Simulation summary

1. BaSr2Pd (space group Cmcm), (001) surface, 5.2 Å film: WC (remark: doubtful: it includes the strain energy of another functional's geometry) surface energy 0.42 J/m²
2. EuRu2As2, (101) film, about 8 Å thick, with Sb for the outermost As: r2SCAN meta-GGA magnetic moment 1.42 μB per atom
3. V11Ir (space group Immm), (001) surface, 6.2 Å film: HSE06 hybrid DFT computed band gap 0.00 eV
4. HfTiSi2O8 (space group Immm), (010) surface, 9.4 Å film: HSE06 hybrid DFT computed smallest direct gap 2.523 eV
5. Br₂I₂Pt (space group No. 12): r²SCAN+D3(BJ) lattice constant a 8.308 Å, lattice constant b 9.107 Å, lattice constant c 3.973 Å
6. Ti5Ru4Pd (space group P4/mmm): DFT (PBEsol) volume 14.4 Å³ per atom
7. SSc₄Se₃ (space group No. 65), point defect B_{Se} (site 2 of 2), on 1 of 12 sublattice sites: DFT (PBEsol) substitution energy 1.66 eV
8. MgAgAs-type LuPtSb, point defect As_{Sb}, on 1 of 8 sublattice sites: DFT-LDA (remark: doubtful: it includes the strain energy of another functional's geometry) substitution energy 0.39 eV
9. AuPd₂Zn (space group No. 123): BLYP density of states within about 0.4 eV of the Fermi level 0.265 states/eV per atom
10. B2 CoFe (space group No. 221), point defect Ir_{Co}, on 1 of 16 sublattice sites: r²SCAN+rVV10 (remark: doubtful: it includes the strain energy of another functional's geometry) substitution energy 0.24 eV
11. GeLaPtSi (space group No. 38): r2SCAN meta-GGA bulk modulus 115 GPa
12. Pb₅SnTe₆ (space group No. 12): r2SCAN meta-GGA (remark: doubtful) electron effective mass 0.15 electron masses